Simulation summary

ZnCrPuO6 in P-31c
functional: hybrid DFT (HSE06)
calculated least direct gap: 1.75 eV

C<sub>17</sub>H<sub>12</sub>ClNO<sub>5</sub> in P-1
functional: hybrid DFT (HSE06)
calculated least direct gap: 3.74 eV
calculated band gap with spin-orbit coupling: 3.68 eV

β-Li<sub>2</sub>BeSiO<sub>4</sub>
functional: hybrid DFT (HSE06)
calculated least direct gap: 8.32 eV
calculated band gap with spin-orbit coupling: 8.04 eV

Ba<sub>3</sub>ZrP<sub>3</sub> in Cmce
functional: hybrid DFT (HSE06)
calculated least direct gap: 0.33 eV
calculated band gap with spin-orbit coupling: 0.27 eV
calculated least direct gap with spin-orbit coupling: 0.33 eV

CaSnB<sub>12</sub> in Fm-3m
functional: hybrid DFT (HSE06)
calculated least direct gap: 0.89 eV
calculated band gap with spin-orbit coupling: 0.89 eV
calculated least direct gap with spin-orbit coupling: 0.89 eV

Sr<sub>2</sub>RuNbO<sub>6</sub> in I4/m
functional: hybrid DFT (HSE06)
calculated least direct gap: 1.26 eV

K<sub>3</sub>Na(NO<sub>3</sub>)<sub>2</sub> in P-3m1
functional: hybrid DFT (HSE06)
calculated least direct gap: 3.23 eV

V<sub>3</sub>O<sub>5</sub>F in P-1
functional: hybrid DFT (HSE06)
calculated least direct gap: 1.15 eV